Simulation summary

Crystal	Space group	System	Functional	Remark	Result
SnPb4MgS6	P2/m, monoclinic	(110) slab, 3.6 Å thick layer	HSE06	-	computed direct band gap 1.487 eV
Zn2Ni2SbAs	P4mm, tetragonal	neutral Sb monovacancy, 24-atom supercell, referenced to the pure elements	LDA	doubtful: it includes the strain energy of another functional's geometry	formation energy E_f 1.80 eV
ZnHg2Te3	Imm2, orthorhombic	(010) slab, 20.0 Å thick layer	r2SCAN	-	computed direct band gap 0.672 eV
Zr3NbN4	Cmmm	S substituting for N (next to 1 Nb and 5 Zr), 1 in 16	PBEsol	-	substitution energy 2.43 eV